DFT results

DFT (r2SCAN) run on tetragonal Ba2LaPd4Sn3 [No. 115] finished: worst-axis ρ_0λ = 106 ×10⁻¹⁶ Ω m²
r2SCAN+rVV10 run on C12H16Cs2N12O16Zn [C2/m] finished: hole mass 9° off the bc-plane normal = 9.9 mₑ, b-axis hole mass m_h,b = 12 mₑ, hole effective mass m_h* at 9° from [001] = 26 mₑ
r2SCAN+rVV10 run on tetragonal BiLaSn2 [No. 123] finished: Fermi-level density of states g(E_F) in the presence of SOC = 0.63 per eV per atom
DFT (r2SCAN) run on orthorhombic AmCe2N3 [No. 71] finished: mean Bader charge on cerium atoms = 1.81 e, mean Bader charge on americium atoms = 1.54 e, mean Bader charge on nitrogen atoms = -1.72 e
r2SCAN with spin–orbit coupling run on cubic B3Co10Ge [No. 225] finished: spin magnetization = 0.97 T
DFT (r2SCAN) run on rhombohedral C2O6PbRb2 [No. 166] finished: V_zz at the Rb nucleus = 4.99 ×10²¹ V/m², EFG asymmetry (Rb) = 0.00, abs(C_Q) for Rb = 16.1 MHz, highest Rb NQR frequency = 8.06 MHz, V_zz at the Pb nucleus = 5.54 ×10²¹ V/m², EFG asymmetry (Pb) = 0.00
r2SCAN+rVV10 shifted to the HSE06 gap run on trigonal InPSr [No. 156] finished: long-wavelength refractive index = 3.30, high-frequency dielectric constant = 10.9, index of refraction n for 589 nm light = 4.24, birefringence in the long-wavelength limit = 0.012, birefringence (λ = 589 nm) = 0.057, E_onset (direct absorption, α = 1/μm) = 1.20 eV
DFT (r2SCAN) run on cubic Fe4SbZr [No. 216] finished: local magnetic moment on Zr = -0.75 Bohr magnetons, local magnetic moment on Fe = 2.67 Bohr magnetons
r2SCAN+rVV10 run on monoclinic S4TaTi [No. 12] finished: incompressibility = 46 GPa
DFT (r2SCAN) run on CaNbRh2 [P4/mmm] finished: V_zz at the Ca nucleus = -3.86 ×10²¹ V/m², EFG asymmetry (Ca) = 0.00, abs(C_Q) for Ca = 3.81 MHz, highest Ca NQR frequency = 0.817 MHz, V_zz at the Nb nucleus = 1.67 ×10²¹ V/m², EFG asymmetry (Nb) = 0.00
DFT (r2SCAN) run on Cu2MgO4 [I41/a] finished: incompressibility = 145 GPa
hybrid DFT (HSE06) run on trigonal F9Li2MoTl3 [No. 164] finished: calculated energy gap = 2.21 eV
DFT (r2SCAN) run on cubic CuHfPdSc [No. 216] finished: imaginary part of the interband dielectric function at 0.5 eV = 113, imaginary part of the interband dielectric function at 0.75 eV = 43, imaginary part of the interband dielectric function at 1 eV = 19, imaginary part of the interband dielectric function at 1.25 eV = 10, imaginary part of the interband dielectric function at 1.5 eV = 9.7, imaginary part of the interband dielectric function at 2 eV = 6.9
DFT (r2SCAN) run on hexagonal PdSb2Zr6 [No. 189] finished: Fermi-level density of states = 0.67 per eV per atom
DFT (r2SCAN) run on Na3CoCr3S8 [R-3m] finished: net magnetization = 0.53 μB/atom
DFT (r2SCAN) run on monoclinic Ca8GePt2 [No. 8] finished: 5d orbital population per Pt atom (occupied states) = 9.5, DOS-weighted average of E − E_F over occupied Pt 5d states = -3.11 eV, 4s orbital population per Ge atom (occupied states) = 1.8, DOS-weighted average of E − E_F over occupied Ge 4s states = -7.92 eV, 4p orbital population per Ge atom (occupied states) = 4.3, DOS-weighted average of E − E_F over occupied Ge 4p states = -1.60 eV